First-principles data

Formula & Symmetry & System & Functional & Remark & Net magnetic moment [μB per atom] \\
\hline
AlCoIr2 & P3m1, #156 & - & LDA & - & 0.1 \\
Co2Cu2Al & R-3m & (10-11) surface, 4.4 Å film & r2SCAN & - & 0.7 \\
FePt2 & I4/mmm, #139 & (001) facet, 5.7 Å film & MS-B86bl & - & 1.4 \\
Co3FeSc4 & I4/mmm, #139 & (100) facet, 10.8 Å film & r2SCAN & - & 0.3 \\
CrMnO8Sb2 & Cmmm, #65 & (010) facet, 9.9 Å film & HSE12s & not the ground state & 0.6 \\
Cd2Mn3O8 & C2/m, #12 & - & r2SCAN & not the ground state & 0.7 \\
double perovskite La2MgO6Rh & - & (010) facet, 11.2 Å film & PBEsol & - & 0.1 \\
NiPd & P3m1, #156 & (11-20) facet, 7.9 Å film & WC & - & 0.5 \\
RbFeS2 & C2/c & (001) surface, 4.8 Å film & LDA & - & 0.7 \\
Co2Pt & C2/m & - & HSEsol & - & 1.5 \\
Nb2S6V & P-31m, #162 & - & LDA+SOC & - & 0.1 \\
MnS2 & P-3m1 & - & LDA & - & 0.8 \\
Ti2Co & I4/mmm & - & PBEsol+SOC & - & 0.1 \\
MnNi2Zn & I4/mmm, #139 & (100) facet, 5.6 Å film & WC & - & 1.2 \\
SrEuAg2Cu2Ge4 & C222 & - & rev-vdW-DF2+U & - & 0.7 \\
Ni8Sb & I4/mmm, #139 & (001) facet, 5.4 Å film & r2SCAN & - & 0.5 \\